DFT results

1. Ge3SeS5 (R3, #146): SCAN+rVV10 volume 20.4 Å³/atom
2. Fe3Sr2O5 (Cmmm, #65), on the lattice of Sr2Cu3O5: r²SCAN (remark: without LO-TO splitting) highest zone-center phonon frequency 594 cm-1
3. VRuCoSi3 (R3m): GGA-PBEsol volume 13.9 Å³/atom
4. In3Ta2HfTi6 (Cmmm, #65): r²SCAN (remark: without LO-TO splitting) highest zone-center phonon frequency 246 cm-1
5. TiNi2Si2 (I4/mmm): HSE volume 12.6 Å³/atom
6. MgScTiCSn (Pmmm, #47), +0.75% uniaxial strain along [010]: GGA-PBEsol (remark: without LO-TO splitting) highest zone-center phonon frequency 590 cm-1
7. PtMn2Ge (P4/mmm, #123): r²SCAN volume 14.9 Å³/atom
8. Au2SiSe3 (Cmc21): rVV10 (remark: doubtful: it relaxed to a cell whose proportions differ from the given one's by over 8%; without LO-TO splitting) highest zone-center phonon frequency 404 cm-1
9. SnSrS2 (P2_1/m, #11): PET-OMAD-S (machine-learned potential) bulk modulus 46 GPa
10. PoTe3Cl4 (Cm, #8): r²SCAN+D3(BJ) mean electron effective mass 0.24 m_e
11. NiBa2Ge (Cm, #8): HSE volume 36.9 Å³/atom
12. Mo4W5 (I4/mmm, #139), -3% biaxial strain in the (100) plane: PET-OMAD-S (machine-learned potential) energy relative to the unstrained cell 42.13 meV/atom, mean in-plane stress, positive in tension -15.20 GPa
13. SrBaTe2 (P4/mmm, #123): MVS calculated smallest direct gap 2.354 eV
14. AlScN2 (C2/m, #12), +2% uniaxial strain along [100], other dimensions held: B3PW91 calculated band gap 2.21 eV
15. Ba3STe2 (P-3m1, #164): r²SCAN (remark: without LO-TO splitting) highest zone-center phonon frequency 186 cm-1
16. CdBeSi2P4 (I-4, #82): PET-OMAD-S (machine-learned potential) elastic constant C44 61.21 GPa, Poisson's ratio (Hill average) 0.271, longitudinal speed of sound in a polycrystal 6.708 km/s, transverse speed of sound in a polycrystal 3.762 km/s, elastic Debye temperature 470.3 K
17. K4Ba4AsP3 (P-43m): GGA-PBEsol highest zone-centre vibration of the computed cell 199.0 cm⁻¹, energy of mixing from KBaP and KBaAs in the F-43m structure 1.141 meV/atom
18. AgTi (Pmma, #51), -1.2% biaxial strain in the (010) plane: r²SCAN lowest optical phonon at the zone centre (negative if imaginary) 91.95 cm⁻¹
19. RhInO4 (P21/c): GGA-PBEsol density of states within about 0.4 eV of the Fermi level 0.646 states/eV per atom, shear modulus (Hill average) 71.80 GPa, Young's modulus (Hill average) 188.9 GPa, Poisson's ratio (Hill average) 0.316, longitudinal speed of sound in a polycrystal 6.278 km/s, transverse speed of sound in a polycrystal 3.258 km/s
20. hexagonal LiO (P63/mmc): GGA-PBEsol lowest optical phonon at the zone centre (negative if imaginary) 129.7 cm⁻¹, mean electronic relative permittivity 3.159, long-wavelength refractive index (mean over directions) 1.777, birefringence (extraordinary less ordinary index) 0.315
21. GeS2 (P42/nmc): MACE-MPA-0 (machine-learned potential) (remark: doubtful: it includes the strain energy of another functional's geometry) formation energy -0.24 eV/atom; vs experiment: GeS2 (phase not stated): formation enthalpy -125.4 kJ/mol (298 K)
22. AuCa2Sb (Fm-3m, #225): GGA-PBEsol volume 25.2 Å³/atom
23. Al5InN6 (P31m, #157): LDA (remark: doubtful: it includes the strain energy of another functional's geometry) formation energy -1.42 eV/atom
24. InCuRu (P4/nmm, #129): r²SCAN volume 15.1 Å³/atom